F-43m InP host with beryllium incorporated at 3.12% of the indium lattice positions (6.1×10²⁰ cm⁻³), periodic array of neutral dopants, at the undoped r2SCAN+rVV10 lattice by r2SCAN meta-GGA (remark: not checked against measurements) => SOC-induced change in E_VBM − EF (undoped host, rigid-band approximation, same hole concentration) 0.028 eV
gaseous Ni(CO)(PH3), name: carbonyl(phosphine)nickel by ωB97M-V without VV10//ωB97X-D3(BJ) (remark: not checked against measurements) => isotropic static electronic polarizability 11.8 Å³
beta-N4Si3 in No. 176, point defect N_i, charge 0, C1 but nearly Cs symmetry, local vibrational mode: the highest of 2, mainly a stretch of N-N by RPBE at r2SCAN's lattice => harmonic wavenumber ν̃ 1493 cm⁻¹
reaction Al(C2H5)3* → Al(C2H5)2* + C2H5* on Al/Ni-terminated NiAl(110) precovered with 6.4 Cl per nm², 0.94 nm² cell by r2SCAN+rVV10//rev-vdW-DF2 (remark: the same calculation in rev-vdW-DF2 missed its lab check on clean surfaces' barriers; the layer rearranges into a higher form than its reference, and a lower one may exist; the search may have missed a lower arrangement of the layer) => ETS relative to the gas-phase reactant -0.80 eV
gaseous SiCl2, 10 Pa in 100 Pa of N2 by unimolecular rate theory on PBE0-D3(BJ) (remark: the same calculation in ωB97M-V missed its lab check on main-group rates) => log10(k_max / s⁻¹) for total one-step unimolecular decomposition at 100 °C, with k_max an upper bound -49.6, log10(k_max / s⁻¹) for total one-step unimolecular decomposition at 200 °C, with k_max an upper bound -37.1, log10(k_max / s⁻¹) for total one-step unimolecular decomposition at 300 °C, with k_max an upper bound -29.0, log10(k_max / s⁻¹) for total one-step unimolecular decomposition at 400 °C, with k_max an upper bound -23.3
B2 AlRh by DFT (PBEsol) (remark: not checked against measurements) => electron-phonon coupling strength λ 0.116, electron–phonon transport coupling parameter 0.102, logarithmic average phonon frequency ω_log 20.7 meV
Al2Au in No. 225, point defect Au_i by PBEsol + dilute-defect thermodynamics (remark: not checked against measurements) => E_f,eff (low T, stoichiometric composition) 1.27 eV
interstitial Cl in amorphous In-Ga oxide (In:Ga = 2:1), at a site where it rests at charge -1 as a chloride ion, with Cl bonded to Ga at 2.51 Å, Fermi level at the conduction band minimum, against ½Cl2 by r2SCAN meta-GGA (remark: a learned potential made the glass; not checked against measurements; one site in one model) => ΔEf (charge -1) -0.25 eV
isobutene adsorbed on bare Cu(111), coverage 1.14 per nm², intact by r2SCAN+rVV10 => shortest C_ads–Cu_surf bond distance 2.35 Å, largest-magnitude change in C-C bond length on adsorption (signed) 0.026 Å
a-Ga2O3, Ga atom (bonded to 5 O; 3.90 Å from the defect) at an O vacancy holding one H (charge -1; as H on metal; the missing O was bonded to 3 Ga; nearest metals Ga at 1.7 Å, Ga at 1.8 Å, Ga at 2.5 Å, Ga at 3.0 Å and Ga at 3.7 Å) by r2SCAN meta-GGA (remark: not checked against measurements; a learned potential made the glass; metals trap two of the electrons, and in HSE06 such forms are almost never as stable as charge +1; without the cell's charged background, about 0.2 eV higher per unit of positive charge; with the core hole its sign may differ) => initial-state contribution to the Ga 1s binding energy shift from the average over Ga atoms in the defect-free film -0.31 eV, change in the atom's initial-state Ga 1s binding energy on introducing the defect -0.03 eV
GaN in No. 186, wurtzite structure, in shear on (10-10) along [0001], other stresses relaxed by r2SCAN meta-GGA (remark: past the first instability in r2SCAN) => shear stress (true) at 35% applied shear strain 28.1 GPa, shear stress (true) at 36.8% applied shear strain 28.3 GPa
product complex for the gas-phase ligand-exchange reaction Nb(CH3O)5 + SiH2Cl2 → Nb(CH3O)4Cl + SiH2ClOCH3, singlet by PW6B95-D3(BJ)//ωB97X-D3(BJ) (remark: not checked against measurements) => enthalpy relative to the separated reactants at 298 K -121.5 kJ/mol
amorphous SiO2 with 4.1 OH per nm², reaction [C4H10O2Si]H* + HfCl4 → [C4H10O2Si]HfCl3* + HCl at a full inhibitor layer of butyltrihydroxysilane (bound by Si(nBu)(OH)3 + H* → SiC4H11O2* + H2O; 2.8 per nm²), 1.45 nm² cell, gas at 10 Pa by transition-state theory on optB88-vdW//r2SCAN+rVV10 (remark: not checked against measurements; one patch of a glass that a learned potential made; the slab has a lower form; with estimated vibrations) => Arrhenius activation energy at 250 °C, relative to the adsorbed state 0.68 eV, lg(k/s⁻¹) for the reaction starting from the adsorbed state, 250 °C 6.5, decadic logarithm of the reverse reaction rate constant, k in s⁻¹, at 250 °C 11.7, Ea for desorption of the gaseous product (Arrhenius, 250 °C) 0.36 eV, log10 of the desorption rate constant of the gaseous product in s⁻¹ at 250 °C 12.1, log10 of the reaction probability per surface collision at 250 °C 0.0
amorphous In-Ga-Zn oxide (In:Ga:Zn = 4:1:1), In atom (neighbours O at 2.03, 2.19, 2.24, 2.31 and 2.39 Å; nearest metal Ga at 3.26 Å; 1.79 Å from the defect) at an O vacancy holding one H (charge 0; as H on metal; the missing O was bonded to 3 In and 1 Ga; nearest metals In at 1.8 Å, In at 1.9 Å, In at 2.5 Å, In at 3.3 Å and In at 3.4 Å) by LAK on r2SCAN geometries (remark: a learned potential made the glass; it may ionize in a larger cell; this form is never the stable one in HSE06) => s-orbital spin population in the atom's PAW sphere 0.056 electrons, p-orbital spin population in the atom's PAW sphere 0.045 electrons, l = 2 spin population in the atom's PAW augmentation sphere 0.006 electrons
5-atom platinum cluster on oxygen-covered Ru(0001) (1/4 monolayer, hcp hollows, 2×2) by r2SCAN+rVV10 (remark: the slab's magnetism may be an artefact; this method missed its lab check; reactions weren't searched for, so a lower one may exist) => relative energy of the surface-bond-cleaving geometry versus the lowest-lying intact geometry -0.49 eV
Li and Si co-doped wurtzite GaN (4.17% and 8.33% of cation sites, respectively), stress-free, one quasi-random Ga42Si4Li2N48 cell by r2SCAN+rVV10 (remark: not checked against measurements) => κ⊥ (static, perpendicular to c, fixed strain) 9.58, static k value along c at fixed strain 10.54
gas-phase reaction SiH3N(C(CH3)(NCH(CH3)2))(CH(CH3)2) → CH3CH(CH3)NC(CH3)NC(CH3)CH3 + SiH4 by ωB97M-V//PBE0-D3(BJ) (remark: this method missed its lab check on main-group barriers) => activation enthalpy at 298 K (one step) 233.8 kJ/mol
oxygen vacancy (V_O) close to the interface between amorphous Al2O3 and amorphous InGa3Zn2O8, 5.0 Å into the amorphous InGa3Zn2O8 from interface 2, at a site bonded to 2 Ga + 2 Zn by r2SCAN meta-GGA (remark: one site in one model; not converged with the cell's size; a lower structure may be missing; the same calculation in HSE06 missed its lab check) => spacing of the (q/q−1) and (q+1/q) charge transition levels, U_eff = ε(q/q−1) − ε(q+1/q), at q = +1 -0.71 eV
diamond (C), point defect Al_i, in the lowest form on its migration path by HSE06 hybrid DFT (remark: the same calculation in r2SCAN missed its lab check) => isotropic elastic dipole in charge state +3 with the Fermi level at the VBM (positive for lattice expansion) 41.5 eV
N on O's site in amorphous InGaZnO4 of low density (4.75 g/cm³), charge -1, as a nitride ion, with N bonded to Zn at 1.97 Å, Zn at 2.03 Å, In at 2.13 Å, In at 2.16 Å by r2SCAN meta-GGA (remark: a learned potential made the glass) => ω_max of the defect (harmonic, host fixed) 637 cm⁻¹, atoms-in-molecules (AIM) charge on that nitrogen atom -1.48 e
Sc(CH3)Cl2* → ScCl2* + CH3* on Al/Sc-terminated Al3Sc(111) by RPBE//rev-vdW-DF2 => transition-state energy relative to the adsorbed reactant 0.60 eV
a-Al2O3 slab with 7.2 surface OH per nm², reaction O-[C4H12NSi]* + MoCl5 → O-MoCl4* + [C4H12NSi]Cl at a full inhibitor layer of bis(dimethylamino)dimethylsilane (bound by SiMe2(NMe2)2 + H* → SiC4H12N* + C2H7N; 1.8 per nm²), less one molecule per cell,, 1.11 nm² cell by rev-vdW-DF2//r2SCAN+rVV10 (remark: not checked against measurements; one patch of a glass that a learned potential made; other bonds change too; the slab has a lower form) => ΔE_rxn (separated reactants → adsorbed products) -0.93 eV, E(separated products) − E(separated reactants) -0.62 eV
yttrium aluminum garnet (Al5O12Y3), point defect Si_Al, on the 24d site with 4 O neighbours at a mean 1.77 Å by HSE06 hybrid DFT (remark: this method missed its lab check on levels) => emission linewidth at 300 K for hole capture by the 0 charge state 0.64 eV
gas-phase reaction MoOCl4 + SiF(OSiH3)3 → MoOCl3F + SiCl(OSiH3)3, second reactant: a molecular model of a fluoride; surface modeled: silica by transition-state theory with Eckart tunneling on ωB97M-V//ωB97X-D3(BJ) (remark: not checked against measurements) => base-10 logarithm of the high-pressure-limit probability of reaction per collision at 100 °C -18.0, base-10 logarithm of the high-pressure-limit probability of reaction per collision at 200 °C -15.6, base-10 logarithm of the high-pressure-limit probability of reaction per collision at 300 °C -14.0, base-10 logarithm of the high-pressure-limit probability of reaction per collision at 400 °C -12.9